Calculated properties

Crystal & Space group & Method & Remark & E$_{f}$ [eV per atom] \\
\hline
C$_{6}$MoTa$_{4}$V & P$\bar{3}$m1, #164 & r2SCAN & - & -0.56 \\
Co$_{2}$NiPtRu$_{2}$ & P4/mmm, #123 & PBEsol & - & 0.22 \\
Ac$_{4}$Br$_{4}$SSe$_{3}$ & I$\bar{4}$2m, #121 & r2SCAN-L & doubtful: it includes the strain energy of another functional's geometry & -2.35 \\
W5VN6 & P-6m2 & MACE-MPA-0 (machine-learned potential) & - & -0.39 \\
Ba$_{2}$LuO$_{6}$Pd & Fm$\bar{3}$m, #225 & rev-vdW-DF2 & doubtful: it includes the strain energy of another functional's geometry & -2.42 \\
FeB-type GeZr & - & r2SCAN & - & -0.88 \\
LaAl2Si2 & P-3m1 & r2SCAN+D3(BJ) & - & -0.47 \\
SrInGa & P3m1 & HSE06 & doubtful: it relaxed to a cell whose proportions differ from the given one's by over 8% & -0.46 \\
Al2SSeTe & Cc & SevenNet-l3i5 (machine-learned potential) & - & -0.76 \\
NTiZr$_{2}$ & P6$_{3}$/mmc, #194 & LDA & doubtful: it includes the strain energy of another functional's geometry & -0.99 \\
HfP$_{2}$Ta$_{3}$ & I4mm, #107 & TM & doubtful: it includes the strain energy of another functional's geometry & -0.72 \\
PbSeSnTe & R3m, #160 & SCAN & doubtful: it includes the strain energy of another functional's geometry & -0.38 \\
HfTi3Ga4Sb4 & I4mm & OFR2 & - & -0.34 \\
ordered PbSe$_{0.25}$Te$_{0.75}$ & Pmmm, #47 & BLYP & doubtful: it includes the strain energy of another functional's geometry & -0.45 \\
C$_{2}$Ta$_{2}$TiW & P3m1, #156 & PBEsol & - & -0.56 \\
Ba$_{2}$MgO$_{3}$ & Immm, #71 & SevenNet-0 (machine-learned potential) & - & -2.34 \\